Calculations on an O atom (bonded to 2 In and 2 Ga; to 2 In and 1 Ga without the defect; 2.80 Å from the defect) at an O vacancy holding two H (charge 0; as two H on metals; the missing O was bonded to 2 Ga and 1 Zn; nearest metals Ga at 1.7 Å, Zn at 2.6 Å, Ga at 2.6 Å, Ga at 3.1 Å and Ga at 3.1 Å) in amorphous In-Ga-Zn oxide (In:Ga:Zn = 1:2:1) with r²SCAN (remark: not checked against measurements; a learned potential made the glass; includes a lasting rearrangement of the glass; with the core hole its sign may differ) yield an O 1s binding energy shift in the initial-state approximation, relative to the O mean in the pristine film of 0.55 eV and an O 1s binding energy shift without final-state effects, relative to the same atom in the absence of the defect of 1.03 eV.